DFT results

Within HSE06, Rb2BaO2 (P-3m1) is found to have a magnetic moment of 0.0 Bohr magnetons per atom.
orthorhombic ThCoSi2 (No. 63) was studied in r2SCAN, where its rms Fermi velocity equals 4.84 10⁵ m/s and its ratio of the second-smallest to the smallest plasma frequency equals 1.8.
scheelite-type ThGeO4 (temperature: 600) was studied in Boltzmann equation in PET-MAD (on a structure that the potential relaxed and DFT didn't), where its phonon mean free path at 50% cumulative lattice thermal conductivity at 600 K (BTE, machine-learning potential) equals 27.7 nm.
elpasolite K2NaCoF6 was studied in r2SCAN+rVV10, where its magnetic moment equals 0.0 Bohr magnetons per atom.
Within r2SCAN+rVV10, orthorhombic LaZnAl (No. 74) is found to have an E_f of -0.5 eV atom⁻¹.
tetragonal CaPt2Si (No. 140) was studied in r2SCAN, where its energy width of the hyperbolic regime equals 0.00 eV, its C* value in CIELAB colour space equals 4, its lightness index L* equals 78, its redness (a*) equals 2, its b* equals -3 and its lowest plasma energy Ep over electric-field directions equals 3.40 eV.
orthorhombic LaSnBi (No. 63) was studied in PBEsol, where its line resistivity at 8 nm linewidth and 300 K (square cross-section) equals 33.9 μΩ·cm.
Within r2SCAN, cubic TlAgTe (No. 216) is found to have a calculated minimum direct energy gap of 0.86 eV.